Computed values

Within vdW-DF-C09, TiPtS4 in P2/m is found to have a hole mass (harmonic mean over directions) of 0.543 m_e.

BaHgGe in P63/mmc was studied in SevenNet-0 (machine-learned potential), where its shear modulus (Hill average) equals 11.33 GPa, its Young's modulus (Hill average) equals 30.62 GPa, its elastic constant C11 equals 58.60 GPa, its elastic constant C12 equals 36.18 GPa, its elastic constant C13 equals 24.25 GPa and its elastic constant C33 equals 36.83 GPa.

Within r2SCAN, A15 CoV₃ (+1% uniaxial strain along [110]) (remark: doubtful: the average over energy may be far from the value at the Fermi level itself, and can even change the other way) is found to have a density of states within about 0.2 eV of the Fermi level of 0.649 states/eV per atom.

Within SG4, HgGaSbTe in R3m is found to have a volume of 31.2 Å³ per atom.

Pt₃AgMgSi in R3m, no. 160 was studied in PBEsol, where its energy of formation equals -0.60 eV per atom.

VNbTi₂O₈F₂ in Cm, no. 8 (on the lattice of Zr2NbVO8F2) was studied in HSE06, where its mean distance to the nearest neighbour equals 1.786 Å and its mean distance from the Ti site to its 8 nearest neighbours equals 2.428 Å.

GeSi₇ in Cm, no. 8 (-1.6% biaxial strain in the (010) plane) was studied in GFN1-xTB (tight binding) (remark: doubtful: the gap is so narrow that the bands may be inverted), where its mean electron mass equals 0.34 electron masses.

Within HSE06, LaBaNaBr₆ in P3, no. 143 (-1% biaxial strain in the (0001) plane) is found to have a lattice constant a of 8.100 Å, a lattice constant c of 4.850 Å, a density of 4.691 g/cm³, a mean distance to the nearest neighbour of 3.093 Å, a shortest distance from La to its first shell of neighbours of 3.086 Å and a longest distance from La to its first shell of neighbours of 3.207 Å.

Within PBEsol, Al₂YInN₄ in P3m1, no. 156 is found to have a volume of 13.4 Å³ per atom.

Au₂SnH₈ in P1̄, no. 2 (+1.6% uniaxial strain along [100]) was studied in r2SCAN+D3(BJ) (remark: doubtful: the average over energy may be far from the value at the Fermi level itself, and can even change the other way), where its density of states within about 0.4 eV of the Fermi level equals 0.034 states/eV per atom.

Within PBEsol, CsKLaBiTe4 in P2/m is found to have an energy of formation of -1.00 eV per atom.

Within LDA, BiCuO₂ in Pma2, no. 28 is found to have a volume of 16.0 Å³ per atom.